First-principles data

Formula & Symmetry & Case & Functional & Result \\
\hline
HfO$_4$W & Cmmm, no. 65 & - & PBEsol & unit-cell edge length a 6.772 Å; b lattice parameter 6.943 Å; c 3.024 Å; density 9.957 g/cm3; average nearest-neighbor distance ⟨d$_{NN}$⟩ 2.025 Å; separation of the closest pair of atoms 1.997 Å \\
AlSi$_3$Ti$_4$ & I4/mmm, no. 139 & As atom occupying a Si lattice site (As$_\text{Si}$) (next to 4 Si and 8 Ti), doped with 8.33% arsenic & r2SCAN & unit-cell edge length a 5.509 Å; c 7.766 Å; mean distance between the dopant and its 12 nearest neighbours 2.791 Å; relative variation of the volume per atom 0.801 % \\